{"formula": "one additional He atom incorporated in an amorphous Ta2N matrix", "case": "mean over configurations, highest saddle point along the easiest infinite (percolating) pathway", "xc": "r2SCAN", "remark": "a learned potential made the glass", "d_min(He–host) [Å]": 1.88, "CN of He": 3.3}